DFT results

Within r2SCAN+D3(BJ)-ATM, Ti3CaSr2O9 (space group No. 123) is found to have a volume of 11.7 Å³/atom. InHf3N4 (space group No. 221) was studied in DFT-PBE, where its volume equals 12.1 Å³/atom. Within SevenNet-l3i5 (machine-learned potential), Mg5S4Te (space group No. 87) is found to have a volume of 19.5 Å³/atom. AlYN2 (space group No. 156) was studied in PET-OMat-S+D3(BJ) (machine-learned potential), where its volume equals 14.1 Å³/atom.